r2SCAN meta-GGA predicts that orthorhombic Ti3VSi4 in #47 has a density of states within about 0.2 eV of the Fermi energy of 0.585 states/eV per atom.